Simulation summary

RPBE//rev-vdW-DF2 predicts that c-[C(CHC)CHCCHCHCH]* + O* → c-[C(CHC)CCCHCHCH]* + OH* on Ru(10-11) (remark: not checked against measurements) has a reaction energy for separately adsorbed reactants and products of 0.43 eV.

r²SCAN+rVV10 gives the reaction Mo(MeCp)(CO)2(NO) → Mo(MeCp)(CO)(NO)* + CO* (Mo(MeCp)(CO)2(NO) = dicarbonyl(methylcyclopentadienyl)(nitrosyl)molybdenum) on bare copper(111) (0.88 nm² cell) (remark: this method missed its lab check on barriers; a lower path may exist; the saddle may be that of another motion) an E_a from the adsorbed state of 0.70 eV and a saddle-point energy relative to the isolated reactants of -0.58 eV.

r²SCAN+rVV10 gives the reaction P-O + H2O → P-OH + H-O of one molecule with one P-O bond in PSG with a 1:8 P:Si atomic ratio (modeled as Si32P4O74) (at one 1.58 Å bond picked for a low transition state and for a low product, with the attacked P bonded to 4 O, and the leaving O to 1 P and 1 Si at an angle of 147° to the bond) (remark: this method missed its lab check on reaction energies; the glass is a bond-switching model; other bonds change too) a Δ_rG at 25 °C and gas partial pressures of 1 bar each of -0.27 eV, a Δ_rG at 400 °C and gas partial pressures of 1 bar each of 0.36 eV and a Δ_rG at 900 °C and gas partial pressures of 1 bar each of 1.16 eV.

r2SCAN predicts that Pca2₁ Hf0.5Zr0.5O2 with 6.25% Ge on the cation sites ((111) film at +2% biaxial strain, one quasi-random Hf15Zr15Ge2O64 cell, uniform polarization reversal through the tetragonal structure) (remark: not checked against measurements; the tetragonal structure is distorted) has a polarisation switching barrier of 22.8 meV per formula unit, a ΔE(reversed − initial), same dopant site occupancy of 15.8 meV per formula unit and a switched charge density along c divided by two (P_s) of 33.4 μC cm⁻².